Computed values

ZrTaNb2Ge2 (P4mm) by AM05 => density of states within about 0.4 eV of the Fermi level 0.445 states/eV per atom